SnS (space group P4/nmm) by r2SCAN, of the electrons alone, at long wavelengths -> birefringence δ 0.762, real part of the refractive index 3.630; vs measured: SnS (orthorhombic): refractive index = 3.6 (single crystal, infrared, extrapolated to zero wavelength, excluding lattice and free-carrier parts, infrared reflection)
NaBePO₄ (space group No. 14) by r2SCAN, of the electrons alone, at long wavelengths -> birefringence δ 0.012, real part of the refractive index 1.536; vs measured: NaBePO4 (beryllonite, P21/c): size of the birefringence = 0.009 (single crystal, at 589 nm), refractive index = 1.558 (at 589 nm, monoclinic mineral)
sodium titanium tungsten oxide Na₂TiWO₆ (space group No. 146) by HSE06, of the electrons alone, at long wavelengths -> birefringence δ 0.099, real part of the refractive index 2.141
potassium beryllium phosphide K₄BeP₂ (space group No. 166) by r2SCAN, of the electrons alone, at long wavelengths -> birefringence δ 0.199, real part of the refractive index 1.994
MoTe4Br (space group P-1) by r2SCAN, of the electrons alone, at long wavelengths -> birefringence δ 0.592, real part of the refractive index 3.202
As2TeS2 (space group P21/c) by r2SCAN, of the electrons alone, at long wavelengths -> birefringence δ 0.903, real part of the refractive index 3.042
Y₂O₂(O₂) (space group No. 12) by HSE06, of the electrons alone, at long wavelengths -> birefringence δ 0.116, real part of the refractive index 1.904
ZnCN2 (space group P42/mmc) by HSE06, of the electrons alone, at long wavelengths -> birefringence δ 0.595, real part of the refractive index 1.826
LaO3H3 (space group C2/m) by HSE06, of the electrons alone, at long wavelengths -> birefringence δ 0.040, real part of the refractive index 1.759; vs measured: LaO3H3 (P63/m): refractive index = 1.76 (at 589 nm, only one index listed)
TlHgF2 (space group C2/m) by r2SCAN, of the electrons alone -> birefringence δ 0.280, real part of the refractive index 2.108
K2HfF6 (space group Fm-3m) by HSE06, of the electrons alone, at long wavelengths -> birefringence δ 0.000, real part of the refractive index 1.360; vs measured: K2HfF6 (monoclinic, C2/c): refractive index = 1.449 (single crystal, least principal value)
Na4ZnP2 (space group R-3m) by r2SCAN, of the electrons alone, at long wavelengths -> birefringence δ 0.409, real part of the refractive index 2.236
hafnium zirconium nitride HfZr₂N₄ (space group No. 166) by r2SCAN, of the electrons alone, at long wavelengths -> birefringence δ 0.269, real part of the refractive index 3.055
potassium sodium thallium selenide KNaTl₂Se₄ (space group No. 97) by r2SCAN, of the electrons alone, at long wavelengths -> birefringence δ 0.625, real part of the refractive index 2.740
rubidium copper vanadium sulfide Rb₂CuVS₄ (space group No. 70) by r2SCAN, of the electrons alone -> birefringence δ 0.480, real part of the refractive index 2.130
rock-salt TlBr (space group No. 225) by r2SCAN, of the electrons alone -> birefringence δ 0.000, real part of the refractive index 2.172; vs measured: TlBr (Pm-3m): refractive index = 2.35 (at 5000 nm)
SnGeTe2 (space group P21/m) by r2SCAN, of the electrons alone, at long wavelengths -> birefringence δ 0.661, real part of the refractive index 4.390
SbAsO₄ (space group No. 62) by HSE06, of the electrons alone, at long wavelengths -> birefringence δ 0.220, real part of the refractive index 1.807
GeOSe (space group No. 36) by r2SCAN, of the electrons alone -> birefringence δ 0.622, real part of the refractive index 2.200
SnP₂S₆ (space group No. 146) by r2SCAN, of the electrons alone, at long wavelengths -> birefringence δ 0.477, real part of the refractive index 2.494
SrMgHF3 (space group Cmc21) by HSE06, of the electrons alone, at long wavelengths -> birefringence δ 0.034, real part of the refractive index 1.510
Ba₂B₃S₆F (space group No. 188) by HSE06, of the electrons alone, at long wavelengths -> birefringence δ 0.334, real part of the refractive index 1.810
Sc(N₃)Cl₂ (space group No. 2) by r2SCAN, of the electrons alone, at long wavelengths -> birefringence δ 0.623, real part of the refractive index 1.934
palladium hafnium telluride PdHfTe₂ (space group No. 156) by r2SCAN, of the electrons alone, at long wavelengths -> birefringence δ 0.714, real part of the refractive index 3.328